Calculated properties

## intermetallic Pt4Ni5 (100) surface [I4/mmm], d_slab = 3.9 Å
PBEsol+DMFT results
computed band gap: 0.00 eV

## Cr2B [Fddd]
DFT (PBEsol) results
energy of formation: -0.42 eV/atom

## AgAlTe2 (silver aluminum telluride) [I-42d], Y_{Ag}, 1 out of 10
DFT (PBEsol) results
remark: doubtful
net spin moment of the cell: 1.282 μB
largest spin moment on one atom: 0.320 μB

## intermetallic ZrCoCu2 [I4/mmm], neutral Co_{Cu}, supercell size: 36 atoms, reference: pure elements
DFT (PBEsol) results
defect formation energy: -0.03 eV

## Ti4Si2CdSb5 [Amm2], intermediate pair
TM results
remark: doubtful: it includes the strain energy of another functional's geometry
interaction energy of the pair (negative for attraction): 0.266 eV

## Sb6SSe3Te5 [Cm], two-dimensional crystal, layer count 2
rVV10 results
computed smallest direct gap: 0.342 eV

## BaAlP2O8 [P-3m1]
MACE-MPA-0 (machine-learned potential) results
energy of formation: -2.72 eV/atom

## PdSe2 [Pa-3], Sb substituting for Pd, 1 in 8
DFT (PBEsol) results
substitution energy: 1.22 eV

## Na2TlPO4 [I-42m]
HSE06 hybrid DFT results
lattice constant a: 5.617 Å
lattice constant c: 7.482 Å
density: 4.857 g/cm³
mean distance to the nearest neighbour: 1.905 Å
mean distance from Na to its 4 nearest neighbours: 2.329 Å

## intermetallic Sc6InAl5 [C2/m], Si_{Al} (site 3 of 3), 1 out of 10
EV93 results
density of states within about 0.4 eV of the Fermi level: 0.634 states/eV per atom

## Cr5Al [Cmmm]
r2SCAN meta-GGA results
remark: doubtful
largest spin moment on one atom: 2.746 μB

## Ta2WTiC4 [Cmmm]
r2SCAN meta-GGA results
lattice constant a: 6.235 Å
lattice constant b: 8.799 Å
lattice constant c: 3.114 Å

## Be2H3BO5 [P1], two-dimensional crystal, 1L
GW (G0W0@r2SCAN) results
remark: doubtful
computed band gap: 7.03 eV

## intermetallic Ta4Nb3W [P4/mmm]
OFR2 results
density of states within about 0.4 eV of the Fermi level: 1.274 states/eV per atom

## hexagonal FeGe (10-11) surface, d_slab = 4.8 Å
DFT (PBEsol) results
net moment: 0.90 μB/atom

## ilmenite-type MgGeO3 [R-3], (10-11) surface, 16.4 Å film
SCAN results
remark: doubtful: it includes the strain energy of another functional's geometry
surface energy: 1.90 J/m2